DFT results

DFT (PBEsol) predicts that TiWRuC [P-6m2] has a bulk modulus of 277 GPa.